{"compound": "the aqueous cleavage of the Ga-O bond of Ga(OH)2(H2O)-OIn(OH)2(H2O) (a cluster model of an oxide of In, Ga, Zn or Sn, such as IGZO or ITO) by F⁻", "system": "3 further explicit waters, etchant at 1 mol/L, a path on which the metal first binds the new group", "method": "r2SCAN-D4/SMD//B3LYP-D4", "remark": "this method missed its lab check; includes the metal's uptake of water; the metal may hold too few waters; forms with a further bridge, which can be much lower, were left out", "Gibbs energy of the reactant complex relative to the separated reactants (25 °C) [kJ/mol]": -45.4, "Gibbs energy of the first transition state relative to the separated reactants (Ga-F forms, 25 °C) [kJ/mol]": -23.2, "Gibbs energy of the intermediate relative to the separated reactants (with the bond whole and a new group other than water on the metal, 25 °C) [kJ/mol]": -44.1, "Gibbs energy of the second transition state relative to the separated reactants (Ga-O breaks, 25 °C) [kJ/mol]": -18.0}
{"compound": "the aqueous cleavage of the Si-N bond of Si(NH2)3-NH2 (a cluster model of silicon nitride) by HF2⁻", "system": "no further explicit waters, etchant at 1 mol/L, associative path", "method": "ωB97M-V/C-PCM//B3LYP-D4", "remark": "this method missed its lab check; with so few waters the separated reactants lie too high, so the etchant seems too reactive", "Gibbs energy of the reactant complex relative to the separated reactants (25 °C) [kJ/mol]": 21.9, "Gibbs energy of the first transition state relative to the separated reactants (Si-F forms, 25 °C) [kJ/mol]": 72.8, "Gibbs energy of the first intermediate relative to the separated reactants (adduct, 25 °C) [kJ/mol]": 7.4, "Gibbs energy of the second intermediate relative to the separated reactants (adduct, 25 °C) [kJ/mol]": 7.6, "Gibbs energy of the second transition state relative to the separated reactants (Si-N breaks, 25 °C) [kJ/mol]": 28.3, "Gibbs energy of the product complex relative to the separated reactants (25 °C) [kJ/mol]": -42.0}